| Formula | Space group | Case | Theory | Remark | Change in total cell magnetization due to one vacancy [μ_B] |
|---|---|---|---|---|---|
| BeAl2O4 | Fd-3m | neutral O vacancy | HSE | - | 0.00 |
| Sb₈O₉ | R3m | neutral missing Sb atom | r2SCAN+rVV10 | - | 1 |
| MgAl₂Ge₂N₄ | P3̄m1 | neutral missing Ge atom | r²SCAN | - | 2 |
| DyRuGeSi | P2₁/m | neutral missing Dy atom | r²SCAN | 4f moments left out | 0.00 |
| Ni₄VW₃O₁₆ | P2 | neutral missing O atom | r²SCAN | - | 0.44 |
| Hf3WMo(PO4)6 | R3 | neutral W vacancy | r2SCAN+U | - | 0.00 |
| Hf13Mo3N16 | P3m1 | neutral N vacancy | r²SCAN | - | 0.00 |
| Ti12O23(O2) | Cm | neutral Ti vacancy | r²SCAN | - | 0.00 |
| LaMnTi₂O₆ | Pmn2₁ | neutral missing O atom | r²SCAN | - | 0.01 |
| Pb₂HfS₄ | Pbam | neutral missing S atom | r2SCAN+rVV10 | - | 0.00 |
| CaSn₃Te₄ | I4̄3m | neutral missing Ca atom | r²SCAN | - | 0.00 |
| Ca₂Sb | I4/mmm | neutral missing Ca atom | r²SCAN | - | 0.00 |
| orthorhombic WF₆ | - | neutral missing W atom | r2SCAN+rVV10 | - | 0.00 |
| BiAl(BO₃)₂ | R3̄ | neutral missing O atom | r²SCAN | - | 0.00 |
| RuTa₂O₆ | P4₂/mnm | neutral missing O atom | r²SCAN | - | 0.00 |
| Sr₃Sn₂Se₅ | C2/m | neutral missing Se atom | r2SCAN+rVV10 | - | 0.00 |
| BaGe₄O₉ | P321 | neutral missing O atom | r²SCAN | - | 0.00 |
| In₅SnSb₃Te | P1 | neutral missing Te atom | HSE06+D3 | - | 0.00 |
| Ca₄Ge₂S₃ | P6₃/mmc | neutral missing S atom | r2SCAN+rVV10 | - | 0.00 |
| ordered Hf₀.₇₅Zr₀.₂₅O₂ | P4̄2m | neutral missing O atom | r²SCAN | - | 0.00 |
| LaZn3AlTi3O12 | R-3 | neutral O vacancy | r²SCAN | - | 0.00 |
| Y₄AlO₆(AsO₄) | Cc | neutral missing O atom | r²SCAN | - | 0.00 |
| AgMg₁₉Ge₂₀N₄₀ | P1 | neutral missing N atom | r²SCAN | - | -1 |
| ScBe₄C₂N | R3m | neutral missing N atom | r²SCAN | - | 0.00 |
| BiGeBO₅ | P3₁ | neutral missing O atom | r²SCAN | - | 0.00 |
| MnFe5Si4 | C2/m | neutral Fe vacancy | r²SCAN | - | 0.49 |
| MgNiO₂ | P4/mmm | neutral missing Ni atom | r2SCAN+U | - | 0.00 |
| InHf₃N₅ | Cmcm | neutral missing N atom | r²SCAN | - | 0.00 |
| Sr2CuGaO3S | P4/nmm | neutral Cu vacancy | r²SCAN | - | 0.00 |
| Ba₂CdAs₂ | Cmc2₁ | neutral missing Cd atom | r²SCAN | - | 0.00 |
| Cs₃Y₄Cu₆O₄I₁₃ | Pmma | neutral missing Cu atom | GGA-PBEsol | - | 0.00 |
| YCoAl | Imma | neutral Y vacancy | r²SCAN | - | 0.65 |